Computed values

Calculations on the reaction RuO4 → RuO3* + O* at a full inhibitor layer of pyrrole (bound by pyrrole → C4H4N* + ½ H2; 3.9 per nm²), less one molecule per cell, on TiN(100) (clean surface) (at a gas pressure of 10 Pa, in a 1.78 nm² simulation cell) with transition-state theory on rev-vdW-DF2//r2SCAN+rVV10 (remark: not checked against measurements; an unconfirmed saddle; other bonds change too; the inhibitors move aside, over an unknown barrier; with estimated vibrations) yield a log10 of the net rate per site in s⁻¹, ignoring competing reactions (150 °C) of 4.3, a log10 of the net rate per site in s⁻¹, ignoring competing reactions (250 °C) of 4.3 and a log10 of the net rate per site in s⁻¹, ignoring competing reactions (350 °C) of 4.2.
Calculations on P bound to the Ir vacancy in IrAl [Pm-3m, No. 221] (phosphorus with 8 Al and 6 Ir in its coordination shell) with r2SCAN meta-GGA (remark: the real crystal is probably full of vacancies, unlike this ideal one) yield a shortest P-Al distance of 2.60 Å, a shortest P-Ir distance of 3.01 Å and a distance of P from the nearest ideal Ir site (a vacated one) of 0.00 Å.
Calculations on Hf on Al's site in wurtzite AlN [P63mc] with HSE06 hybrid DFT (remark: a lower state may be missing; this method missed its lab check on levels) yield an emission width at 300 K (hole capture at charge 0) of 0.67 eV.
Calculations on electron ionization of gaseous Fe(C2H4)(CO)3 with neutral loss of Fe(CO)3 to leave C2H4⁺ and 2 free electrons with B2GP-PLYP-D3(BJ)//ωB97X-D3(BJ) (remark: not checked against measurements; a ground state's spin is unsure; spin-contaminated) yield a thermochemical threshold energy at 0 K of 11.12 eV.
With CCSD(T)//PBE0-D3(BJ), we obtain for the gas-phase reaction Zn(tBu)Cl → ZnHCl + Me2C=CH2 (remark: not checked against measurements) a reaction enthalpy at 298 K of 87.7 kJ/mol.
Calculations on one H substituting for O in amorphous In-Ga-Zn oxide (In:Ga:Zn = 2:3:1) (q = -1, d(H–Zn) = 1.70 Å, d(H–In) = 1.91 Å, d_min(H···O) = 2.44 Å) with r2SCAN meta-GGA (remark: a learned potential made the glass; this method's wavenumbers just missed their lab check) yield a highest harmonic wavenumber of H of 1302 cm-1 and a Bader charge of H of -0.43 e.
With ωB97M(2)//PBE0-D3(BJ), we obtain for the gas-phase reaction InBr3 → InBr2 + Br (remark: not checked against measurements) a bond dissociation enthalpy at 298 K of 310.7 kJ/mol.
With HSE06-D3(BJ)//r2SCAN+rVV10 with a CCSD(T) cluster correction, we obtain for the etch step (*N)3Si(NH2) + HF(g) → (*N)3SiF + NH3(g) (HF replacing NH2) on (10-10) surface of β-Si3N4 terminated by NH2 (4.5 nm⁻²) and NH (4.5 nm⁻²) (supercell cross-section 1.32 nm²) (remark: r2SCAN+rVV10 missed its lab check on barriers; a higher saddle may lie on the way; the saddle covers only a later part of the step) an activation barrier (from the adsorbed state) of 1.08 eV and a transition-state energy (relative to the separated reactants) of 0.39 eV.
Calculations on an ordered monolayer of the thiol C11H25NS (R-SH → RS* + H*, R = 11-aminoundecyl, H* on a surface anion) on adsorbate-free Cu2O(111) (grafting density 4.84 molecules/nm², 3 per simulation cell) with r2SCAN+rVV10 on rev-vdW-DF2 geometries (remark: this kind of calculation missed its lab check; such changes were mostly too negative; a non-stoichiometric surface may be more stable; the molecules pull a cation off the surface, and may etch it) yield a change in work function on coating (the step in the vacuum level, with no band bending) of -1.63 eV.
Calculations on the surface step TiI4* + AlI3* → AlI4* + TiI3* on the aluminum-terminated (110) face of Al3Ti with optB88-vdW//rev-vdW-DF2 (remark: the same calculation in rev-vdW-DF2 missed its lab check; the program warned about an electronic state; close to its periodic image, so may depend on the cell's size; only an estimate, as no saddle converged; further bonds break past the saddle) yield an activation barrier from the separately adsorbed reactants of 1.41 eV.
With r2SCAN+rVV10, we obtain for LaLuO3 (perovskite) ((001) layer biaxially strained by -1%, P21/m space group, pseudocubic a axis no longer than b) (remark: not checked against measurements) a lattice constant a of 4.109 Å, a lattice constant b of 4.109 Å, a lattice constant c of 4.186 Å, a volume per formula unit of 70.64 Å³, a mean bond angle at the anions that join octahedra of 143.0 degrees and a largest deviation of a cell angle from 90° of 1.7 degrees.
Calculations on a pair of neutral K and Hf atoms in vacuum (lowest-lying state found, measured from the free-atom dissociation limit) with scalar-relativistic CCSD(T) (remark: not checked against measurements; lacks spin-orbit coupling, which matters here) yield an interaction energy (2.8 Å apart) of 0.351 eV and an interaction energy (3 Å apart) of 0.171 eV.